compound  case  theory  remark  shortest pseudocubic lattice parameter [Å]  intermediate axis length of the pseudocubic unit cell [Å]  longest cell edge in the pseudocubic setting [Å]
orthorhombic antipolar ZrO2 (space group No. 61, Pbca) containing strontium on 3.12% of its cation sites and charge-balancing oxygen vacancies on 1.56% of its O sites  epitaxially strained to the (111) plane of the polar phase at -3% biaxial strain, in its own lowest-energy orientation, single Zr31SrO63 SQS  DFT (PBEsol)  not checked against measurements  4.986  5.052  5.199
tetragonal (P42/nmc) HfO2 with Ca on 3.12% of the cation sites and compensating vacancies on 1.56% of the O sites  clamped to the polar phase's (111) plane at 0% biaxial strain, in its own lowest orientation, one quasi-random Hf31CaO63 cell  DFT-LDA  not checked against measurements; the tetragonal cell is distorted, and is tetragonal only on average  5.026  5.030  5.099
non-polar orthorhombic (Pbcn) HfO2 with Al on 12.5% of the cation sites and compensating vacancies on 3.12% of the O sites, with the dopants filling adjacent cation planes in turn, normal to the polar phase's c axis  stress-free, Hf28Al4O62 cell  DFT (PBEsol)  not checked against measurements  4.894  5.120  5.623
tetragonal (P42/nmc) HfO2 doped with 3.12 at.% Sn (cation basis)  relaxed lattice parameters and positions (zero stress), one Hf31SnO64 SQS, no configurational averaging  DFT (r2SCAN)  not checked against measurements; the atoms moved further after the cell was relaxed, which leaves some stress  5.060  5.060  5.214
vacancy-compensated Ba-doped Hf0.5Zr0.5O2 (monoclinic, P21/c) with 6.25% Ba on cation sites and 3.12% vacancies on O sites  epitaxially strained to the (111) plane of the polar phase at +2% biaxial strain, in its own lowest-energy orientation, single Hf15Zr15Ba2O62 SQS  DFT (r2SCAN)  not checked against measurements  4.993  5.190  5.356
vacancy-compensated Be-doped Hf0.5Zr0.5O2 (monoclinic, P21/c) with 6.25% Be on cation sites and 3.12% vacancies on O sites  relaxed lattice parameters and positions (zero stress), one Hf15Zr15Be2O62 SQS, no configurational averaging  hybrid DFT (HSE06)  not checked against measurements  5.147  5.155  5.325
monoclinic (P21/c) Hf0.5Zr0.5O2 with Al on 6.25% of the cation sites and Ta on 6.25% of the cation sites  clamped to the polar phase's (001) plane at -2% biaxial strain, in its own lowest orientation, one quasi-random Hf14Zr14Al2Ta2O64 cell  DFT (PBEsol)  not checked against measurements  4.896  5.138  5.333
ZrO2 in the tetragonal P42/nmc structure with Ca replacing 6.25% of the cations, charge-balanced by vacancies on 3.12% of the O sites  epitaxially strained to the (001) plane of the polar phase at -2% biaxial strain, in its own lowest-energy orientation, single Zr30Ca2O62 SQS  DFT (r2SCAN)  not checked against measurements  4.999  5.134  5.227